amorphous InGaZnO4 cooled from the melt at 270 K/ps, In atom (neighbours O at 2.12, 2.14, 2.16, 2.19, 2.27 and 2.34 Å; nearest metal Zn at 2.89 Å; 4.63 Å from the defect) at an O vacancy holding one H (charge 0; as H on metal; the missing O was bonded to 1 In, 1 Ga and 1 Zn; nearest metals Zn at 1.7 Å, In at 2.1 Å, Ga at 2.5 Å, Zn at 3.2 Å and Zn at 3.5 Å) by HSE06 on r2SCAN geometries (remark: not checked against measurements; a learned potential made the glass; this method's Ga and In couplings were 30 to 70% too small in two measured radicals; the isotropic part lacks core polarization; this form is never the stable one in HSE06) → isotropic ¹¹⁵In hyperfine coupling 51.2 MHz, principal ¹¹⁵In hyperfine value (smallest in size) 50.5 MHz, principal ¹¹⁵In hyperfine value (middle in size) 50.9 MHz, principal ¹¹⁵In hyperfine value (largest in size) 52.1 MHz